First-principles data

## Sn$_{5}$In$_{3}$ in Pmmm
hybrid DFT (HSE06) results
density of states N(E) averaged over approximately E$_{F}$ ± 0.4 eV: 0.468 states/eV per atom

## Mg2La in P63/mmc, Al substituting for Mg (site 1 of 2), 1 in 24
hybrid DFT (HSE06) results
density of states N(E) averaged over approximately E$_{F}$ ± 0.4 eV: 0.809 states/eV per atom

## In$_{2}$Pt$_{8}$P in Cmmm, substitutional Pb impurity at the In site, substituted fraction x = 1/6
DFT (PBEsol) results
substitution energy E$_{sub}$: 1.24 eV

## In$_{3}$Ti$_{5}$ in P6$_{3}$/mcm, neutral interstitial N atom, 32-atom supercell, In-rich conditions
PET-OMat-S (machine-learned potential) results
E$_{f}$: -4.31 eV

## Co$_{3}$MnHf$_{2}$ in P6$_{3}$/mmc, substitutional Sc impurity at the Hf site, substituted fraction x = 1/12
DFT (r2SCAN) results
remark: not the ground state; doubtful
net spin magnetic moment per cell: 30.71 μB

## (001) CrRb$_{2}$Cl$_{4}$ surface in I4/mmm, d$_{slab}$ = 7.9 Å
hybrid DFT (HSE06) results
remark: doubtful: it includes the strain energy of another functional's geometry
surface energy σ: 0.08 J/m²

## (100) NiCaSb$_{2}$ surface in P4/nmm, d$_{slab}$ = 4.3 Å
hybrid DFT (HSE06) results
calculated band gap: 0.00 eV

## In3Ga3Se4Te2 in Cm, sheet, 1 layer
r²SCAN+D3(BJ) results
remark: doubtful
CBM depth below vacuum: 4.00 eV

## HgN$_{2}$ in C2/m
SOGGA results
remark: doubtful
E$_{form}$: 0.12 eV atom⁻¹

## Sn$_{6}$Mg$_{5}$Ca in C2/m
MACE-MPA-0 (machine-learned potential) results
remark: doubtful
E$_{form}$: -0.21 eV atom⁻¹

## (010) Cu$_{5}$RuTi$_{6}$ surface in Cmm2, d$_{slab}$ = 19.6 Å
r²SCAN+rVV10 results
calculated band gap: 0.00 eV

## RuPS in P21/c, (100) surface, 10.7 Å film
DFT (LDA) results
remark: doubtful: it includes the strain energy of another functional's geometry
surface energy σ: 1.50 J/m²

## W2S3Te, Se substituting for S (site 2 of 3) in a sheet, 8.33% Se
r²SCAN+rVV10 results
remark: doubtful
ionization energy: 6.03 eV

## CsGaH4 in Pnma, (100) surface, 14.8 Å film
HISS+SOC results
remark: doubtful: it includes the strain energy of another functional's geometry
surface energy σ: 0.13 J/m²

## Sn$_{2}$MnO$_{2}$Cl$_{2}$ in C2/m, nanosheet, 2-layer-thick film
hybrid DFT (HSE06) results
remark: not the ground state
largest atomic spin magnetic moment: 4.345 μB

## Zn$_{6}$RhY$_{2}$ in P-3m1
SevenNet-0 (machine-learned potential) results
E$_{form}$: -0.45 eV atom⁻¹